Computed values

a free-standing (111) film of 5 cation layers cut from monoclinic (P21/c) HfO2, with 1 × (O replaced by 2 F) on each face per 49 Å² cell by r²SCAN+rVV10 (remark: not checked against measurements) => mean bond length in cation layer 1 (counted from the surface, mean of both faces) 2.099 Å, mean bond length in cation layer 2 (counted from the surface, mean of both faces) 2.125 Å, mean bond length in cation layer 3 (counted from the surface, mean of both faces) 2.124 Å
slab model of the monoclinic Hf0.5Zr0.5O2 (011) surface (P21/c, free-standing, 8 cation layers), alternating Hf/Zr planes, (1×2) surface cell, no adsorbates by r²SCAN+rVV10 (remark: not checked against measurements) => mean bond length in cation layer 1 (counted from the surface, mean of both faces) 2.070 Å, mean bond length in cation layer 2 (counted from the surface, mean of both faces) 2.128 Å, mean bond length in cation layer 3 (counted from the surface, mean of both faces) 2.131 Å, mean bond length in cation layer 4 (counted from the surface, mean of both faces) 2.136 Å
unsupported (110) nanosheet comprising 8 cationic layers of orthorhombic Pca21-ZrO2, polar c direction, ε_∥ = +1.5% (biaxial), both faces bare by r²SCAN+rVV10 (remark: not checked against measurements) => mean bond length in cation layer 1 (counted from the surface, mean of both faces) 2.079 Å, mean bond length in cation layer 2 (counted from the surface, mean of both faces) 2.152 Å, mean bond length in cation layer 3 (counted from the surface, mean of both faces) 2.152 Å, mean bond length in cation layer 4 (counted from the surface, mean of both faces) 2.158 Å